DFT results

Al35NbN36 (space group #156), neutral nitrogen vacancy, in the nitrogen-rich limit by r²SCAN => E_f 3.81 eV
SeO2 (space group #92) by G₀W₀@r2SCAN (with r2SCAN's spin-orbit coupling added) => theoretical spin-orbit-corrected G0W0 minimum direct gap 4.32 eV, theoretical ΔEg (direct minus fundamental, SOC-corrected G0W0) 0.00 eV
AgZnInTe3 (space group #8), (010) facet by r2SCAN+rVV10 => semilocal EA 4.38 eV, semi-local DFT ionization potential (IP) 4.95 eV
V3Mn4Co (space group #229) by r²SCAN => site magnetic moment (max.) 2.83 μB, μ0M 0.55 T, magnitude of the spin polarisation of the Fermi-level density of states 0.00 %
Ca4Ni11FeO16 (space group #2), neutral nickel vacancy, in the nickel-rich limit by r2SCAN+U => E_f 0.88 eV
YbNb8C6As4 (space group P2/m) by r²SCAN => volume per atom 14.9 Å³ per atom
AgPO3 (space group C2/c) by r²SCAN => formation enthalpy -1.70 eV atom⁻¹
RbCa2Mo2O8(OH)·H2O (space group #9) by r²SCAN => depth of the hole polaron level 3.05 eV, energy gain upon hole self-trapping 1.42 eV, depth of the small hole polaron state localised on oxygen 3.05 eV